Calculated properties

KAuI4 (P21/c), (001) surface, 13.5 Å film; hybrid DFT (HSE06); ionization potential (IP) 6.12 eV